First-principles data

According to HISS, a (11-20)-oriented surface of MgCd<sub>4</sub>Te<sub>5</sub> in R3m, No. 160 (4.6 Å thick) has an electron affinity of 3.05 eV.